| compound | system | theory | shortest Sn–As bond length, q = +1 [Å] | Sn off-site displacement, q = +1 [Å] |
|---|---|---|---|---|
| AlAs | tin-for-aluminum substitution (Sn(Al)) | DFT-HSE06 | 2.58 | 0.04 |